First-principles data

Crystal, Space group, System, Functional, Remark, Result
W3Ge2Si4, Fmm2, +1.2% uniaxial strain along [010], GGA-PBEsol, -, density of states N(E) averaged over approximately EF ± 0.2 eV 0.121 states/eV per atom; E(ε) − E(0) 2.733 meV/atom; tension-positive uniaxial stress 5.206 GPa
wurtzite InSb, P63mc, started as Cmc21, WC, doubtful: it includes the strain energy of another functional's geometry, E − E_rocksalt -62.55 meV/atom